compound, system, functional, remark, distance from Ta to C (the 4th to 5th nearest C) [Å], stretching force constant between Ta and C (the 4th to 5th nearest C) [eV/Å²], distance from Ta to Si (the 2nd to 3rd nearest Si) [Å], stretching force constant between Ta and Si (the 2nd to 3rd nearest Si) [eV/Å²], distance from Ta to Si (the 4th to 5th nearest Si) [Å], stretching force constant between Ta and Si (the 4th to 5th nearest Si) [eV/Å²]
4H-SiC, "Ta_i defect, 4H polytype, charge +3", HSE06, "from a small supercell, whose images affect the defect strongly", 2.31, 4.5, 2.41, 13.3, 2.48, 11.2